{"compound": "Na3CoO3", "space_group": "P-1, triclinic", "method": "r²SCAN+U", "vibrational free energy (50 K) [meV/atom]": 53, "vibrational free energy (100 K) [meV/atom]": 51, "vibrational free energy (200 K) [meV/atom]": 40, "vibrational free energy (298 K) [meV/atom]": 20, "vibrational free energy (600 K) [meV/atom]": -80, "vibrational free energy (1000 K) [meV/atom]": -269}
{"compound": "Th3N4", "space_group": "R-3m, rhombohedral", "method": "DFT (r2SCAN)", "vibrational free energy (50 K) [meV/atom]": 50, "vibrational free energy (100 K) [meV/atom]": 47, "vibrational free energy (200 K) [meV/atom]": 32, "vibrational free energy (298 K) [meV/atom]": 9, "vibrational free energy (600 K) [meV/atom]": -102, "vibrational free energy (1000 K) [meV/atom]": -307}
{"compound": "KBS2", "space_group": "R-3c, rhombohedral", "method": "DFT (r2SCAN)", "vibrational free energy (50 K) [meV/atom]": 56, "vibrational free energy (100 K) [meV/atom]": 52, "vibrational free energy (200 K) [meV/atom]": 34, "vibrational free energy (298 K) [meV/atom]": 8, "vibrational free energy (600 K) [meV/atom]": -110, "vibrational free energy (1000 K) [meV/atom]": -323}
{"compound": "Tl2VBr2Cl4", "space_group": "C2/m", "method": "r²SCAN+U+rVV10", "vibrational free energy (50 K) [meV/atom]": 22, "vibrational free energy (100 K) [meV/atom]": 13, "vibrational free energy (200 K) [meV/atom]": -17, "vibrational free energy (298 K) [meV/atom]": -58, "vibrational free energy (600 K) [meV/atom]": -228, "vibrational free energy (1000 K) [meV/atom]": -514}
{"compound": "Ga2S3", "space_group": "Cm, monoclinic", "method": "r²SCAN+rVV10", "vibrational free energy (50 K) [meV/atom]": 42, "vibrational free energy (100 K) [meV/atom]": 39, "vibrational free energy (200 K) [meV/atom]": 24, "vibrational free energy (298 K) [meV/atom]": -1, "vibrational free energy (600 K) [meV/atom]": -118, "vibrational free energy (1000 K) [meV/atom]": -332}
{"compound": "Hg4BeSe5", "space_group": "I-4, tetragonal", "method": "r²SCAN+rVV10", "vibrational free energy (50 K) [meV/atom]": 23, "vibrational free energy (100 K) [meV/atom]": 14, "vibrational free energy (200 K) [meV/atom]": -17, "vibrational free energy (298 K) [meV/atom]": -59, "vibrational free energy (600 K) [meV/atom]": -230, "vibrational free energy (1000 K) [meV/atom]": -517}
{"compound": "MgAs2O6", "space_group": "P-31m, trigonal", "method": "DFT (r2SCAN)", "vibrational free energy (50 K) [meV/atom]": 85, "vibrational free energy (100 K) [meV/atom]": 84, "vibrational free energy (200 K) [meV/atom]": 79, "vibrational free energy (298 K) [meV/atom]": 69, "vibrational free energy (600 K) [meV/atom]": 4, "vibrational free energy (1000 K) [meV/atom]": -135}
{"compound": "ScFeGe", "space_group": "P-62m, hexagonal", "method": "DFT (r2SCAN)", "vibrational free energy (50 K) [meV/atom]": 35, "vibrational free energy (100 K) [meV/atom]": 32, "vibrational free energy (200 K) [meV/atom]": 17, "vibrational free energy (298 K) [meV/atom]": -9, "vibrational free energy (600 K) [meV/atom]": -132, "vibrational free energy (1000 K) [meV/atom]": -353}
{"compound": "Ba2Mg2As2O", "space_group": "P63/mmc", "method": "r²SCAN+rVV10", "vibrational free energy (50 K) [meV/atom]": 35, "vibrational free energy (100 K) [meV/atom]": 31, "vibrational free energy (200 K) [meV/atom]": 12, "vibrational free energy (298 K) [meV/atom]": -17, "vibrational free energy (600 K) [meV/atom]": -149, "vibrational free energy (1000 K) [meV/atom]": -382}
{"compound": "MgZnSi2P4", "space_group": "I-4", "method": "DFT (r2SCAN)", "vibrational free energy (50 K) [meV/atom]": 54, "vibrational free energy (100 K) [meV/atom]": 52, "vibrational free energy (200 K) [meV/atom]": 42, "vibrational free energy (298 K) [meV/atom]": 23, "vibrational free energy (600 K) [meV/atom]": -74, "vibrational free energy (1000 K) [meV/atom]": -260}
{"compound": "Na4PbO4", "space_group": "P-1, triclinic", "method": "DFT (r2SCAN)", "vibrational free energy (50 K) [meV/atom]": 47, "vibrational free energy (100 K) [meV/atom]": 45, "vibrational free energy (200 K) [meV/atom]": 31, "vibrational free energy (298 K) [meV/atom]": 9, "vibrational free energy (600 K) [meV/atom]": -100, "vibrational free energy (1000 K) [meV/atom]": -302}
{"compound": "MgNiMn3O8", "space_group": "R-3m, rhombohedral", "method": "r²SCAN+U", "vibrational free energy (50 K) [meV/atom]": 78, "vibrational free energy (100 K) [meV/atom]": 78, "vibrational free energy (200 K) [meV/atom]": 73, "vibrational free energy (298 K) [meV/atom]": 61, "vibrational free energy (600 K) [meV/atom]": -7, "vibrational free energy (1000 K) [meV/atom]": -151}
{"compound": "KSn4(PO4)3", "space_group": "R3c, rhombohedral", "method": "DFT (r2SCAN)", "vibrational free energy (50 K) [meV/atom]": 78, "vibrational free energy (100 K) [meV/atom]": 75, "vibrational free energy (200 K) [meV/atom]": 62, "vibrational free energy (298 K) [meV/atom]": 42, "vibrational free energy (600 K) [meV/atom]": -52, "vibrational free energy (1000 K) [meV/atom]": -230}
{"compound": "CaAg2P4O12", "space_group": "P4/nbm, tetragonal", "method": "DFT (r2SCAN)", "vibrational free energy (50 K) [meV/atom]": 88, "vibrational free energy (100 K) [meV/atom]": 86, "vibrational free energy (200 K) [meV/atom]": 76, "vibrational free energy (298 K) [meV/atom]": 60, "vibrational free energy (600 K) [meV/atom]": -23, "vibrational free energy (1000 K) [meV/atom]": -184}
{"compound": "Ag2HgSnTe2Se2", "space_group": "C2", "method": "r²SCAN+rVV10", "vibrational free energy (50 K) [meV/atom]": 17, "vibrational free energy (100 K) [meV/atom]": 7, "vibrational free energy (200 K) [meV/atom]": -27, "vibrational free energy (298 K) [meV/atom]": -72, "vibrational free energy (600 K) [meV/atom]": -254, "vibrational free energy (1000 K) [meV/atom]": -557}
{"compound": "bulk Janus 2H-MoSeS", "method": "r²SCAN+rVV10", "vibrational free energy (50 K) [meV/atom]": 46, "vibrational free energy (100 K) [meV/atom]": 44, "vibrational free energy (200 K) [meV/atom]": 32, "vibrational free energy (298 K) [meV/atom]": 11, "vibrational free energy (600 K) [meV/atom]": -94, "vibrational free energy (1000 K) [meV/atom]": -292}
{"compound": "Cu2CdSiTe2S2", "space_group": "Fmm2, orthorhombic", "method": "DFT (r2SCAN)", "vibrational free energy (50 K) [meV/atom]": 31, "vibrational free energy (100 K) [meV/atom]": 26, "vibrational free energy (200 K) [meV/atom]": 4, "vibrational free energy (298 K) [meV/atom]": -28, "vibrational free energy (600 K) [meV/atom]": -171, "vibrational free energy (1000 K) [meV/atom]": -418}
{"compound": "TiMnRhGe", "space_group": "F-43m, cubic", "method": "DFT (r2SCAN)", "vibrational free energy (50 K) [meV/atom]": 40, "vibrational free energy (100 K) [meV/atom]": 39, "vibrational free energy (200 K) [meV/atom]": 26, "vibrational free energy (298 K) [meV/atom]": 4, "vibrational free energy (600 K) [meV/atom]": -106, "vibrational free energy (1000 K) [meV/atom]": -311}
{"compound": "Ca2MoO4", "space_group": "Pbca", "method": "r²SCAN+U", "vibrational free energy (50 K) [meV/atom]": 61, "vibrational free energy (100 K) [meV/atom]": 59, "vibrational free energy (200 K) [meV/atom]": 51, "vibrational free energy (298 K) [meV/atom]": 34, "vibrational free energy (600 K) [meV/atom]": -54, "vibrational free energy (1000 K) [meV/atom]": -227}
{"compound": "VAsO4", "space_group": "P21/c, monoclinic", "method": "DFT (r2SCAN)", "vibrational free energy (50 K) [meV/atom]": 77, "vibrational free energy (100 K) [meV/atom]": 75, "vibrational free energy (200 K) [meV/atom]": 68, "vibrational free energy (298 K) [meV/atom]": 53, "vibrational free energy (600 K) [meV/atom]": -26, "vibrational free energy (1000 K) [meV/atom]": -184}
{"compound": "AuGa", "space_group": "Pnma, orthorhombic", "method": "DFT (r2SCAN)", "vibrational free energy (50 K) [meV/atom]": 19, "vibrational free energy (100 K) [meV/atom]": 11, "vibrational free energy (200 K) [meV/atom]": -18, "vibrational free energy (298 K) [meV/atom]": -58, "vibrational free energy (600 K) [meV/atom]": -228, "vibrational free energy (1000 K) [meV/atom]": -512}
{"compound": "TlSn2Br5", "space_group": "I4/mcm", "method": "r²SCAN+rVV10", "vibrational free energy (50 K) [meV/atom]": 12, "vibrational free energy (100 K) [meV/atom]": 1, "vibrational free energy (200 K) [meV/atom]": -36, "vibrational free energy (298 K) [meV/atom]": -86, "vibrational free energy (600 K) [meV/atom]": -282, "vibrational free energy (1000 K) [meV/atom]": -603}
{"compound": "NaCaIrH6", "space_group": "F-43m, cubic", "method": "DFT (r2SCAN)", "vibrational free energy (50 K) [meV/atom]": 152, "vibrational free energy (100 K) [meV/atom]": 151, "vibrational free energy (200 K) [meV/atom]": 144, "vibrational free energy (298 K) [meV/atom]": 132, "vibrational free energy (600 K) [meV/atom]": 72, "vibrational free energy (1000 K) [meV/atom]": -50}
{"compound": "orthorhombic SrBi2Ta2O9", "space_group": "Cmc21, orthorhombic", "method": "DFT (r2SCAN)", "vibrational free energy (50 K) [meV/atom]": 58, "vibrational free energy (100 K) [meV/atom]": 55, "vibrational free energy (200 K) [meV/atom]": 42, "vibrational free energy (298 K) [meV/atom]": 21, "vibrational free energy (600 K) [meV/atom]": -80, "vibrational free energy (1000 K) [meV/atom]": -272}
{"compound": "RhSbS3", "space_group": "Pnma, orthorhombic", "method": "DFT (r2SCAN)", "vibrational free energy (50 K) [meV/atom]": 41, "vibrational free energy (100 K) [meV/atom]": 38, "vibrational free energy (200 K) [meV/atom]": 24, "vibrational free energy (298 K) [meV/atom]": -1, "vibrational free energy (600 K) [meV/atom]": -117, "vibrational free energy (1000 K) [meV/atom]": -329}
{"compound": "ZnNbF6", "space_group": "P312, trigonal", "method": "DFT (r2SCAN)", "vibrational free energy (50 K) [meV/atom]": 50, "vibrational free energy (100 K) [meV/atom]": 47, "vibrational free energy (200 K) [meV/atom]": 34, "vibrational free energy (298 K) [meV/atom]": 12, "vibrational free energy (600 K) [meV/atom]": -96, "vibrational free energy (1000 K) [meV/atom]": -295}
{"compound": "In2Se3", "space_group": "Cc, monoclinic", "method": "r²SCAN+rVV10", "vibrational free energy (50 K) [meV/atom]": 23, "vibrational free energy (100 K) [meV/atom]": 17, "vibrational free energy (200 K) [meV/atom]": -10, "vibrational free energy (298 K) [meV/atom]": -47, "vibrational free energy (600 K) [meV/atom]": -206, "vibrational free energy (1000 K) [meV/atom]": -477}
{"compound": "MgZn4O5", "space_group": "P3m1, trigonal", "method": "DFT (r2SCAN)", "vibrational free energy (50 K) [meV/atom]": 62, "vibrational free energy (100 K) [meV/atom]": 60, "vibrational free energy (200 K) [meV/atom]": 51, "vibrational free energy (298 K) [meV/atom]": 33, "vibrational free energy (600 K) [meV/atom]": -57, "vibrational free energy (1000 K) [meV/atom]": -233}
{"compound": "Cs3Nb2Cl9", "space_group": "P63/mmc, hexagonal", "method": "r²SCAN+rVV10", "vibrational free energy (50 K) [meV/atom]": 27, "vibrational free energy (100 K) [meV/atom]": 21, "vibrational free energy (200 K) [meV/atom]": -3, "vibrational free energy (298 K) [meV/atom]": -39, "vibrational free energy (600 K) [meV/atom]": -190, "vibrational free energy (1000 K) [meV/atom]": -450}
{"compound": "NaPdPS4", "space_group": "I4/mcm, tetragonal", "method": "DFT (r2SCAN)", "vibrational free energy (50 K) [meV/atom]": 44, "vibrational free energy (100 K) [meV/atom]": 40, "vibrational free energy (200 K) [meV/atom]": 23, "vibrational free energy (298 K) [meV/atom]": -3, "vibrational free energy (600 K) [meV/atom]": -124, "vibrational free energy (1000 K) [meV/atom]": -342}
{"compound": "alpha-AlH3", "method": "DFT (r2SCAN)", "vibrational free energy (50 K) [meV/atom]": 174, "vibrational free energy (100 K) [meV/atom]": 174, "vibrational free energy (200 K) [meV/atom]": 171, "vibrational free energy (298 K) [meV/atom]": 165, "vibrational free energy (600 K) [meV/atom]": 128, "vibrational free energy (1000 K) [meV/atom]": 40}
{"compound": "CaMnP4O12", "space_group": "C2/c, monoclinic", "method": "r²SCAN+U", "vibrational free energy (50 K) [meV/atom]": 95, "vibrational free energy (100 K) [meV/atom]": 94, "vibrational free energy (200 K) [meV/atom]": 86, "vibrational free energy (298 K) [meV/atom]": 71, "vibrational free energy (600 K) [meV/atom]": -3, "vibrational free energy (1000 K) [meV/atom]": -152}